Simulation summary

1. clean wurtzite ZnO(10-10), surface Zn atom (bonded to 3 O, and to Cl of the adsorbate; 0.1 Å above the adsorbate-free surface's top heavy atom; one of 3 alike) beside the adsorbed product of the step TiCl3* → TiCl2* + Cl* (earlier: TiCl4 dissociates at its bond to Cl), θ = 0.75 nm⁻²: PBEsol ΔSCF on r²SCAN+rVV10 geometries (remark: its lab check passed, but had no case like this; its calibration, in a metal, may not carry over; the product may have lower forms) core-level Zn 2p3/2 binding energy (from the vacuum level of the adsorbate-free surface, calibrated to one measured line) 1026.61 eV
2. adsorbate-free β-Si<sub>3</sub>N<sub>4</sub>(10-10), Zn atom (in C2H5Zn; bonded to C, and to 2 N of the surface) of reacted ZnEt2 (split into C2H5Zn (on N) and C2H5 (on Si)), θ = 0.76 nm⁻²: HSE06 ΔSCF on r²SCAN+rVV10 geometries (remark: its lab check passed, but had no case like this; its calibration, in a metal, may not carry over; other products may be lower) core-level Zn 2p3/2 binding energy (from the vacuum level of the adsorbate-free surface, calibrated to one measured line) 1027.16 eV